{"compound": "InGaZnO4 (amorphous, low density, 5.24 g/cm³)", "system": "11 non-hydroxyl O atoms (those within 4 Å of the defect) at interstitial H (charge +1; as a hydroxyl; nearest metals Zn at 2.4 Å, In at 2.5 Å, In at 2.7 Å, In at 2.7 Å and Zn at 3.6 Å)", "method": "r2SCAN", "remark": "not checked against measurements; a learned potential made the glass; without the cell's charged background, about 0.2 eV higher per unit of positive charge", "mean initial-state O 1s binding-energy shift (relative to the same atoms without the defect) [eV]": 0.22}